AlY$_4$Sb$_5$ (space group I4/m, no. 87), in the unit cell of Y$_4$ScSb$_5$ by r²SCAN -> density of states within about 0.2 eV of the Fermi level 0.271 states/eV per atom
WTaCr$_2$N$_4$ (space group P3m1, no. 156) by HSE06 (remark: doubtful: the average over energy may be far from the value at the Fermi level itself, and can even change the other way) -> density of states within about 0.2 eV of the Fermi level 0.226 states/eV per atom
PtCo$_2$Hf$_2$ (space group P4/mbm, no. 127) by r²SCAN -> magnetic moment 0.30 μB per atom
Cd$_2$CaP$_2$ (space group P$\bar{3}$m1, no. 164) by GGA-PBEsol (remark: doubtful) -> mean electronic relative permittivity 12.15, long-wavelength refractive index (mean over directions) 3.486
CdClI (space group P21/m), +2.4% uniaxial strain along [001] by r²SCAN+D3(BJ) -> hole mass (harmonic mean over directions) 0.701 m_e, energy relative to the unstrained cell 1.976 meV/atom, uniaxial stress, positive in tension 0.898 GPa
Ni$_5$Pd$_2$Pt$_2$ (space group C2/m, no. 12) by r²SCAN -> density of states within about 0.2 eV of the Fermi level 1.236 states/eV per atom, spin polarisation near the Fermi level -78.47 %, largest spin moment on one atom 0.914 μB
WSc$_6$O$_{12}$ (space group R$\bar{3}$, no. 148), P = 4.5 GPa by AK13 -> calculated band gap 3.53 eV
Al$_8$Cu (space group I4/mmm, no. 139) by EAM (force field) -> elastic constant C44 39.46 GPa, Poisson's ratio (Hill average) 0.333, longitudinal speed of sound in a polycrystal 6.465 km/s, transverse speed of sound in a polycrystal 3.238 km/s, elastic Debye temperature 428.1 K
Al$_3$GaAs$_2$P$_2$ (space group Pm, no. 6) by r²SCAN -> lattice constant a 5.561 Å, lattice constant b 3.940 Å, lattice constant c 7.884 Å, density 3.484 g/cm³, mean distance to the nearest neighbour 2.387 Å, β of the conventional cell 90.02 °
Au$_5$PtCoFe (space group Pmm2, no. 25) by r²SCAN -> density of states within about 0.2 eV of the Fermi level 0.490 states/eV per atom, spin polarisation near the Fermi level -50.49 %, largest spin moment on one atom 3.229 μB
ordered MoSe$_{0.25}$Te$_{1.75}$ (space group P3m1, no. 156), biaxially strained by -3.6% in the (0001) plane by GLLB-SC -> calculated band gap 0.62 eV
WCrPb$_2$O$_6$ (space group Fm$\bar{3}$m, no. 225) by r²SCAN -> volume 12.4 Å³ per atom
Li$_3$SbS$_3$ (lithium thioantimonite) (space group R$\bar{3}$, no. 148), biaxially strained by -2% in the (0001) plane by r²SCAN -> electron effective mass 0.75 electron masses
SnAuCu (space group I4/mmm, no. 139), biaxially strained by +1% in the (001) plane by HSE06 -> volume 18.5 Å³ per atom
SmIn2O4Cl (space group P4/mmm) by SOGGA -> formation energy -1.78 eV per atom
Li2MnCl4 (space group I-42m), +2.4% biaxial strain in the (001) plane by r²SCAN -> calculated band gap 4.56 eV
FeS$_6$F$_2$ (space group P$\bar{1}$, no. 2), ↑↓↑↓ spin stacking of (001) planes by r²SCAN0 -> calculated band gap 3.46 eV
CSe$_2$ (carbon diselenide) (space group P4$_2$/mnm, no. 136), P = 0.5 GPa by r²SCAN+D3(BJ) -> volume 28.5 Å³ per atom
Hf$_5$Te$_4$ (space group I4/m, no. 87) by r²SCAN -> volume 24.1 Å³ per atom
TiCdSeO$_6$ (space group P$\bar{3}$1c, no. 163) by HSE06 -> calculated smallest direct gap 3.757 eV
AlZn$_2$Au$_8$ (space group C2/m, no. 12), biaxially strained by -1% in the (100) plane by r²SCAN+SOC -> density of states within about 0.4 eV of the Fermi level 0.262 states/eV per atom
TlPrS2 (space group R-3m) by GGA-PBEsol -> formation energy -1.42 eV per atom
ordered GeS$_{0.6}$Te$_{0.4}$ (space group Immm, no. 71) by GGA-PBEsol -> lowest optical phonon at the zone centre (negative if imaginary) -120.3 cm⁻¹
ordered Zn$_{0.25}$Hg$_{0.75}$Te (space group P$\bar{4}$3m, no. 215) by HSE06 -> calculated band gap 0.42 eV
YbLaH$_2$O$_4$ (space group Pm, no. 6), biaxially strained by -2.4% in the (100) plane by HSE06 -> longest distance from Yb to its first shell of neighbours 2.405 Å, strain normal to the (100) plane 2.183 %
Ta2HfVC3 (space group Cm) by GGA-PBEsol -> density of states within about 0.2 eV of the Fermi level 0.415 states/eV per atom
AlInPAs (space group P3m1, no. 156), [1$\bar{1}$00] axis strained uniaxially by +3% by r²SCAN -> calculated smallest direct gap 1.178 eV
Rh4Fe (space group R-3m) by PET-OMat-S (machine-learned potential) -> shear modulus (Hill average) 119.8 GPa, Young's modulus (Hill average) 292.3 GPa, elastic constant C11 356.6 GPa, elastic constant C12 84.58 GPa, elastic constant C13 75.29 GPa, elastic constant C33 382.8 GPa
HgCd$_2$S$_2$Te (space group Cm, no. 8) by HSE06 -> calculated smallest direct gap 0.979 eV
In$_4$NSb$_3$ (space group I222, no. 23), P = 8 GPa by r²SCAN -> calculated band gap 0.00 eV
Sn$_2$PbZnO$_6$ (space group R3, no. 146) by MACE-MPA-0 (machine-learned potential) -> shear modulus (Hill average) 59.72 GPa, Young's modulus (Hill average) 157.0 GPa, elastic constant C11 239.9 GPa, elastic constant C12 114.1 GPa, elastic constant C13 90.45 GPa, elastic constant C33 209.7 GPa
In$_2$Ge$_5$ (space group R$\bar{3}$m, no. 166) by WC (remark: doubtful) -> density of states within about 0.2 eV of the Fermi level 0.432 states/eV per atom